| Formula | Space group | Theory | Density [g/cm³] | Energy above competing phases [meV/atom] | Cohesive energy [eV/atom] | States at Fermi level [per eV per atom] |
|---|---|---|---|---|---|---|
| Y3S4 | Pm-3m | r2SCAN meta-GGA | 3.97 | 93 | 5.75 | 0.20 |